Calculated properties

HSE06//r2SCAN+rVV10 run on Cl-covered InP(110) at a coverage of 16.3 Cl atoms/nm², starting from the clean surface, reaction 1/2 Cl2(g) → Cl(surface), periodic surface cell, 1.47 nm² in area (remark: r2SCAN+rVV10 missed its lab check on metals; a rebuilt layer, which a real surface needn't reach) finished: integral reaction energy at this coverage, averaged from zero coverage = -1.34 eV, ΔE_r averaged over the coverage interval starting at 12.2 nm⁻² and ending at this coverage = -0.97 eV
HSE06//r2SCAN+rVV10 run on initially bare α-Al2O3(0001), after adsorbing 2.9 HCl per nm², reaction HCl(g) → HCl(surface, split or whole), 1.37 nm² cell (remark: not checked against measurements) finished: integral reaction energy at this coverage, averaged from zero coverage = -1.96 eV, ΔE_r averaged over the coverage interval starting at 0.7 nm⁻² and ending at this coverage = -1.93 eV
RPBE//r2SCAN+rVV10 run on NH2/NH-terminated β-Si3N4(0001) (6.0/6.0 per nm²) after swapping 0.7 NH2 per nm² for Br, reaction NH2(surface) + HBr(g) → Br(surface) + NH3(g), periodic surface cell, 1.50 nm² in area (remark: not checked against measurements) finished: integral reaction energy at this coverage, averaged from zero coverage = -0.41 eV
RPBE//r2SCAN+rVV10 run on silicon (100) surface, initially bare with p(2×2) buckled dimers, with 8.5 × 10¹⁴ Br atoms/cm² adsorbed, reaction Br(g) → Br(surface), periodic surface cell, 1.18 nm² in area (remark: r2SCAN+rVV10 missed its lab check on metals; a rebuilt layer, which a real surface needn't reach) finished: integral reaction energy at this coverage, averaged from zero coverage = -2.59 eV
r2SCAN+rVV10 run on reconstructed, initially clean β-Ga2O3(010) slab with 2 Cl substituted for each of 7.3 O atoms per nm², reaction O(surface) + 2 HCl(g) → 2 Cl(surface) + H2O(g), periodic surface cell, 1.37 nm² in area (remark: not checked against measurements; a rebuilt layer, which a real surface needn't reach) finished: integral reaction energy at this coverage, averaged from zero coverage = -1.54 eV, ΔE_r averaged over the coverage interval starting at 5.1 nm⁻² and ending at this coverage = -0.57 eV
RPBE//r2SCAN+rVV10 run on 4H-SiC(0001), with one H on each top Si atom, after adsorbing 12.2 H per nm², reaction H(g) → H(surface), periodic surface cell, 0.98 nm² in area (remark: r2SCAN+rVV10 missed its lab check on metals; a rebuilt layer, which a real surface needn't reach; on the hexagonally stacked one of this polytype's two terraces) finished: integral reaction energy at this coverage, averaged from zero coverage = -2.07 eV
r2SCAN+rVV10 run on N-covered NiAl(110) at a coverage of 13.0 N atoms/nm², starting from the clean surface, reaction N(g) → N(surface), periodic surface cell, 0.92 nm² in area (remark: this method missed its lab check; a rebuilt layer, which a real surface needn't reach) finished: integral reaction energy at this coverage, averaged from zero coverage = -5.44 eV
r2SCAN+rVV10 run on initially bare bixbyite In2O3(111), after replacing 6.8 O per nm² by S, reaction O(surface) + 1/2 S2(g) → S(surface) + 1/2 O2(g), 1.78 nm² cell (remark: not checked against measurements) finished: integral reaction energy at this coverage, averaged from zero coverage = 0.85 eV
HSE06//r2SCAN+rVV10 run on rearranged OH-terminated amorphous SiO2 after adsorption of 0.7 HF/nm², reaction HF(g) → HF(surface, split or whole), periodic surface cell, 1.45 nm² in area (remark: not checked against measurements; a rebuilt layer, which a real surface needn't reach; one patch of a glass that a learned potential made) finished: integral reaction energy at this coverage, averaged from zero coverage = -1.07 eV
RPBE//r2SCAN+rVV10 run on initially bare Au(100), after adsorbing 8.9 Br per nm², reaction 1/2 Br2(g) → Br(surface), 1.34 nm² cell (remark: r2SCAN+rVV10 missed its lab check; a rebuilt layer, which a real surface needn't reach) finished: integral reaction energy at this coverage, averaged from zero coverage = -0.46 eV, ΔE_r averaged over the coverage interval starting at 5.9 nm⁻² and ending at this coverage = -0.03 eV
rev-vdW-DF2//r2SCAN+rVV10 run on O-covered TiN(100) at a coverage of 16.8 O atoms/nm², starting from the clean surface, reaction O(g) → O(surface), periodic surface cell, 0.71 nm² in area (remark: not checked against measurements; a rebuilt layer, which a real surface needn't reach; the slab may be too thin) finished: integral reaction energy at this coverage, averaged from zero coverage = -6.18 eV
r2SCAN+rVV10 run on bare Ru(0001) following oxygen adsorption, 23.8 × 10¹⁴ cm⁻² O added, reaction H2O(g) → O(surface) + H2(g), periodic surface cell, 0.76 nm² in area (remark: this method missed its lab check; a rebuilt layer, which a real surface needn't reach; r2SCAN+rVV10's magnetism here may be an artefact) finished: integral reaction energy at this coverage, averaged from zero coverage = 0.66 eV
RPBE//r2SCAN+rVV10 run on initially bare monoclinic HfO2(-111), after replacing 1.5 O per nm² by 2 Cl each, reaction O(surface) + 2 HCl(g) → 2 Cl(surface) + H2O(g), 1.31 nm² cell (remark: not checked against measurements) finished: integral reaction energy at this coverage, averaged from zero coverage = -1.24 eV, ΔE_r averaged over the coverage interval starting at 0.8 nm⁻² and ending at this coverage = -1.14 eV
RPBE//r2SCAN+rVV10 run on fluorinated (0001) surface of wurtzite ZnO (initial bridging F coverage 5.6 nm⁻²) at an adsorbed HF coverage of 0.9 nm⁻², reaction HF(g) → HF(surface, split or whole), periodic surface cell, 1.08 nm² in area (remark: not checked against measurements; a rebuilt layer, which a real surface needn't reach; the polar slab has an unscreened field) finished: integral reaction energy at this coverage, averaged from zero coverage = -1.18 eV
rev-vdW-DF2//r2SCAN+rVV10 run on hydroxylated anatase TiO2(001) with a terminal OH coverage of 4.7 per nm², in which 4.7 OH per nm² have been replaced by Br, reaction OH(surface) + 1/2 Br2(g) → Br(surface) + 1/2 O2(g) + 1/2 H2(g), periodic surface cell, 1.28 nm² in area (remark: not checked against measurements) finished: integral reaction energy at this coverage, averaged from zero coverage = 1.93 eV
RPBE//r2SCAN+rVV10 run on bare Cu(111) following chlorine adsorption, 13.7 × 10¹⁴ cm⁻² Cl added, reaction Cl(g) → Cl(surface), periodic surface cell, 0.66 nm² in area (remark: r2SCAN+rVV10 missed its lab check; a rebuilt layer, which a real surface needn't reach) finished: integral reaction energy at this coverage, averaged from zero coverage = -2.32 eV
r2SCAN+rVV10 run on hydrogen-terminated (100) surface of Si0.5Ge0.5 in the 2×1 reconstruction, each dimer atom singly capped, following adsorption of 0.8 oxygen atoms per square nanometer, reaction O(g) → O(surface), periodic surface cell, 1.23 nm² in area (remark: this method missed its lab check on metals; a rebuilt layer, which a real surface needn't reach; one random arrangement of the alloy) finished: integral reaction energy at this coverage, averaged from zero coverage = -6.46 eV
RPBE//r2SCAN+rVV10 run on initially bare RuAl(110), after adsorbing 12.0 S per nm², reaction 1/2 S2(g) → S(surface), 1.00 nm² cell (remark: r2SCAN+rVV10 missed its lab check; a rebuilt layer, which a real surface needn't reach; r2SCAN+rVV10's magnetism here may be an artefact) finished: integral reaction energy at this coverage, averaged from zero coverage = -1.68 eV, ΔE_r averaged over the coverage interval starting at 8.0 nm⁻² and ending at this coverage = -0.68 eV
RPBE//r2SCAN+rVV10 run on bare Mo(100) following fluorine adsorption, 10.1 × 10¹⁴ cm⁻² F added, reaction HF(g) → F(surface) + 1/2 H2(g), periodic surface cell, 0.79 nm² in area (remark: r2SCAN+rVV10 missed its lab check; r2SCAN+rVV10's magnetism here may be an artefact) finished: integral reaction energy at this coverage, averaged from zero coverage = -1.25 eV
r2SCAN+rVV10 run on initially bare Pt(111), after adsorbing 11.2 Cl per nm², reaction Cl(g) → Cl(surface), 0.80 nm² cell (remark: this method missed its lab check; a rebuilt layer, which a real surface needn't reach; r2SCAN+rVV10's magnetism here may be an artefact) finished: integral reaction energy at this coverage, averaged from zero coverage = -2.62 eV
rev-vdW-DF2//r2SCAN+rVV10 run on bare Ag(100) following chlorine adsorption, 12.0 × 10¹⁴ cm⁻² Cl added, reaction HCl(g) → Cl(surface) + 1/2 H2(g), periodic surface cell, 1.33 nm² in area (remark: r2SCAN+rVV10 missed its lab check; a rebuilt layer, which a real surface needn't reach) finished: integral reaction energy at this coverage, averaged from zero coverage = -0.49 eV
r2SCAN+rVV10 run on bare Al(100) following chlorine adsorption, 0.8 × 10¹⁴ cm⁻² Cl added, reaction HCl(g) → Cl(surface) + 1/2 H2(g), periodic surface cell, 1.27 nm² in area (remark: this method missed its lab check) finished: integral reaction energy at this coverage, averaged from zero coverage = -1.25 eV
RPBE//r2SCAN+rVV10 run on cubic TaN(100) + 15.6 Cl/nm² (adsorbed on the bare surface), reaction 1/2 Cl2(g) → Cl(surface), periodic surface cell, 0.77 nm² in area (remark: not checked against measurements; a rebuilt layer, which a real surface needn't reach; r2SCAN+rVV10's magnetism here may be an artefact; the slab may be too thin; the starting surface has a lower form) finished: integral reaction energy at this coverage, averaged from zero coverage = -1.88 eV, ΔE_r averaged over the coverage interval starting at 10.4 nm⁻² and ending at this coverage = -1.86 eV
r2SCAN+rVV10 run on germanium (100) surface, initially bare with p(2×2) buckled dimers, with 1.6 × 10¹⁴ Br atoms/cm² adsorbed, reaction HBr(g) → Br(surface) + 1/2 H2(g), periodic surface cell, 1.28 nm² in area (remark: this method missed its lab check on metals) finished: integral reaction energy at this coverage, averaged from zero coverage = -1.50 eV